DFT results

When CdSbCl [P21/m] is calculated with rVV10, the lowest optical phonon at the zone centre (negative if imaginary) is 20.30 cm⁻¹.
We ran DFT-LDA on Nb2Pd [Fmmm] (-1% biaxial strain in the (100) plane) and found that its volume is 16 Å³ per atom.
We ran r2SCAN+D4 on Cd2InPN4 [Pmn21] (on the lattice of Mg2InPN4) (remark: doubtful) and found that its mean electronic relative permittivity is 5.495 and its long-wavelength refractive index (mean over directions) is 2.344.
When SrNiLiGa [R3m] is calculated with HSE, the lowest optical phonon at the zone centre (negative if imaginary) is 74.13 cm⁻¹.
We ran r²SCAN on tetragonal MnRuZn4 [P4/mmm] (remark: doubtful: it relaxed to a cell whose proportions differ from the given one's by over 8%) and found that its net magnetic moment is 0.7 μB per atom.
We ran r²SCAN on tetragonal Ga4NPAs2 [P-4m2] and found that its lowest optical phonon at the zone centre (negative if imaginary) is 73.15 cm⁻¹, its mean lattice thermal conductivity at 300 K is 14.46 W/(m K), its lattice thermal conductivity across the c axis at 300 K is 15.12 W/(m K), its lattice thermal conductivity along the c axis at 300 K is 13.13 W/(m K) and its mean lattice thermal conductivity at 300 K with a single isotope of each element is 14.63 W/(m K).
When monoclinic SrGa2O4 [C2] is calculated with r2SCAN+D3(BJ), the mean electron effective mass is 0.37 electron masses.
We ran HSE on monoclinic Li2GaRhO4 [P2/m] and found that its volume is 9 Å³ per atom.
When Ga5Al2P3Sb4 [R3m] is calculated with GGA-PBEsol, the theoretical band gap is 0.0 eV.
When orthorhombic Ca2CdCuGa6 [C222] is calculated with r²SCAN, the formation energy is -0.4 eV per atom.
We ran GGA-PBEsol on orthorhombic K3HF2 [Immm] and found that its theoretical band gap is 4.1 eV.
We ran HSE on tetragonal V3Al [P4/mmm] (under biaxial strain of -1.6% in the (100) plane) (remark: without LO-TO splitting) and found that its highest zone-center phonon frequency is 349 cm⁻¹.
When Cd3ZnHgSe4Te [Cm] is calculated with r²SCAN, the mean electron effective mass is 0.07 electron masses.
We ran PET-OMat-S (machine-learned potential) on tetragonal TaRu3Ge2 [P4/mmm] (-0.8% uniaxial strain parallel to [001]) and found that its volume is 15 Å³ per atom.
We ran r²SCAN on AcScSeO6 [P312] and found that its mean electron effective mass is 0.57 electron masses.
When orthorhombic Ta2TiAl9 [Fmmm] is calculated with GGA-PBEsol, the lowest optical phonon at the zone centre (negative if imaginary) is 100.7 cm⁻¹, the electron-phonon coupling constant λ is 0.135 and the electrons' mean free path at 300 K is 16.59 nm.
When rhombohedral InGa5Sb6 [R3] (under biaxial strain of +2% in the (0001) plane) is calculated with r2SCAN0, the theoretical smallest direct gap is 1.085 eV.
When Ti3TaGa2N2 [P3m1] is calculated with MACE-MPA-0 (machine-learned potential), the formation energy is -1.1 eV per atom.
We ran PET-OMat-S (machine-learned potential) on orthorhombic Pd5Zn [Cmmm] (remark: without LO-TO splitting) and found that its highest zone-center phonon frequency is 205 cm⁻¹.
When cubic BaSrAuAg [F-43m] is calculated with WC, the formation energy is -0.4 eV per atom.
We ran HSEsol+SOC on orthorhombic AlNb2C2 [Immm] and found that its volume is 12 Å³ per atom.
When tetragonal MoFe2ScN [P4/mmm] is calculated with r²SCAN (remark: not the ground state), the density is 6.911 g/cm³, the mean distance to the nearest neighbour is 2.151 Å, the lattice constant a is 3.935 Å, the lattice constant c is 4.137 Å and the mean distance from the Sc site to its 12 nearest neighbours is 2.831 Å.
When tetragonal YRh2PtB [P4/mmm] is calculated with HSE, the volume is 15 Å³ per atom.
We ran MS0 on tetragonal TaCu5Al4 [P4/mmm] and found that its volume is 13 Å³ per atom.